Computed values

Formula, System, Theory, Remark, Result
•Si≡O3 defect near the interface of SiO₂ on Si-strained Si₀.₇₅Ge₀.₂₅(001), "3.6 Å into the amorphous SiO2 from interface 2, total charge 0, reaction: Si• + HCl → Si-Cl + H", HSE06, "one path at one site in one model; the released atom ends up bonded, not free; an end point may not be fully relaxed; not checked against measurements", energy of the initial state relative to the neutral dangling bond alone and HCl in the gas -0.06 eV; energy of the transition state relative to the neutral dangling bond alone and HCl in the gas 0.36 eV; energy of the final state relative to the neutral dangling bond alone and HCl in the gas -1.35 eV; reaction energy from separated reactants to separated products -0.37 eV
first-layer C_Si antisite with one dangling bond and three C nearest neighbors close to the SiO₂ interface on the polar surfaces of 4H-SiC (model 4), "0.9 Å into the 4H-SiC from interface 1, the Si face, (0001), of 4H-SiC against SiO2, total charge 0, reaction: C• + HCl → C-Cl + H", LC-ωPBE, one path at one site in one model; not checked against measurements, energy of the initial state relative to the neutral dangling bond alone and HCl in the gas 0.98 eV; energy of the transition state relative to the neutral dangling bond alone and HCl in the gas 2.43 eV; energy of the final state relative to the neutral dangling bond alone and HCl in the gas 2.04 eV; reaction energy from separated reactants to separated products 1.97 eV
a Si dangling bond (backed by two Ge and one Si) near the interface of HfO2/SiO2 on Si0.75Ge0.25(001) strained to Si, "0.6 Å into the Si0.75Ge0.25 from interface 4, the lower (001) face of Si0.75Ge0.25 against SiO2, total charge 0, reaction: Si• + HCl → Si-Cl + H", r2SCAN+rVV10, "one path at one site in one model; the released atom ends up bonded, not free; not checked against measurements", energy of the initial state relative to the neutral dangling bond alone and HCl in the gas 0.81 eV; energy of the final state relative to the neutral dangling bond alone and HCl in the gas 0.37 eV; reaction energy from separated reactants to separated products 1.11 eV
"silicon dangling bond with two Si neighbors and one O neighbor, near the interface of a HfO₂/SiO₂ bilayer on Si(001)", "0.6 Å into the Si from interface 1, the upper (001) face of Si against SiO2, total charge 0, reaction: Si• + HCl → Si-Cl + H", RPBE, "one path at one site in one model; the released atom ends up bonded, not free; not checked against measurements", energy of the initial state relative to the neutral dangling bond alone and HCl in the gas 1.39 eV; energy of the transition state relative to the neutral dangling bond alone and HCl in the gas 1.84 eV; reaction energy from separated reactants to separated products 1.28 eV